At the rev-vdW-DF2 level, Rh(acac)2 on Rh(111) (acac: acetylacetonate) shows a minimum Rh-Rh bond length between adsorbate and surface of 2.64 angstrom, a shortest adsorbate-to-substrate C–Rh bond distance of 2.16 angstrom, a shortest adsorbate-to-substrate O–Rh bond distance of 2.14 angstrom, a longest C-C bond length in the adsorbate of 1.52 angstrom, a d_max(Rh-O) within the adsorbate of 2.07 angstrom and a d_max(C-O) within the adsorbate of 1.39 angstrom.